First-principles data

transition-state theory on HSE06-D3(BJ)//r2SCAN+rVV10 gives the reaction O-H* + SiCl4 → O-SiCl3* + HCl on methylated a-SiO<sub>2</sub> (SiOCH model) with 2.8 Si-CH<sub>3</sub> and 1.4 OH per nm² (cell footprint 1.45 nm², gas pressure set to 10 Pa) (remark: not checked against measurements; one patch of a glass that a learned potential made; the slab may have a lower form) an Arrhenius activation energy for desorption of the gaseous product at 250 °C of 0.19 eV and a log10(k<sub>des</sub>/s⁻¹) of the gaseous product at 250 °C of 11.9.